{"formula": "diamond cubic Si", "case": "zinc–germanium complex (Zn_Si–Ge_Si), charge 0, spin 1, about Cs symmetry, nucleus: Si with 4 Si at 2.36 to 2.37 Å, 6.68 Å from the atom with the most spin, mean of 2 alike", "xc": "PBEsol on HSE06 geometries", "remark": "the ground state is unsure", "net spin on the atom (in its Voronoi cell) [electrons]": 0.028}
{"formula": "β-Si₃N₄", "case": "substitutional phosphorus on the nitrogen site (P_N), charge -1, spin 1/2, on the N site with 3 Si at a mean 1.74 Å, about C1 symmetry, nucleus: Si with 4 N at 1.72 to 1.80 Å and 1 Si at 2.45 Å, 2.45 Å from the atom with the most spin", "xc": "DD-PBE0 on HSE06 geometries", "remark": "this charge is never the stable one", "net spin on the atom (in its Voronoi cell) [electrons]": 0.182}